When a neutral Ru-on-Ni antisite (next to 11 Ni and 1 Ru) in Ni$_8$Ru (#139) (supercell of 27 atoms) is calculated with DFT-PBEsol (remark: doubtful), the total spin magnetic moment of the cell is 13.2 μB. We ran DFT (r2SCAN) on a neutral N vacancy (site 2 of 3) in Ga6N3P2As (Pm) (24-atom cell, from the pure elements) and found that its formation energy E$_f$ is 2.56 eV.